HSE06 on r2SCAN geometries predicts that an O atom (neighbours Zn at 1.94 Å (which has 4 O), Zn at 2.00 Å (5 O), Zn at 2.03 Å (5 O), In at 2.29 Å (6 O); 3.51 Å from the defect) at an O vacancy holding one H (charge -1; as H on metal; the missing O was bonded to 1 In, 1 Ga and 1 Zn; nearest metals Ga at 1.8 Å, Zn at 2.1 Å, In at 2.6 Å, Zn at 2.7 Å and Zn at 3.3 Å) in glassy InGaZnO4 (remark: such values missed their lab check; a learned potential made the glass; it may ionize in a larger cell; metals trap two of the electrons, and in HSE06 such forms are almost never as stable as charge +1; includes a lasting rearrangement of the glass) has a ¹⁷O QCC (C_Q) of 3.11 MHz and a quadrupolar asymmetry parameter η_Q of 0.11.